Calculated properties

| compound | symmetry | method | remark | P K-edge XANES first-peak cross section (BSE) [Mb] |
|---|---|---|---|---|
| Be₂PN₃ | #36 | the Bethe-Salpeter equation for an X-ray absorption spectrum (on r2SCAN's bands) | - | 0.75 |
| Ga₄As₃P | #215 | the Bethe-Salpeter equation for an X-ray absorption spectrum (on r2SCAN's bands) | - | 0.35 |
| KGaPH | #156 | the Bethe-Salpeter equation for an X-ray absorption spectrum (on r2SCAN's bands) | - | 0.32 |
| Mg₃Ga₂P₄ | #15 | the Bethe-Salpeter equation for an X-ray absorption spectrum (on r2SCAN's bands) | at one of P's 2 sites | 0.24 |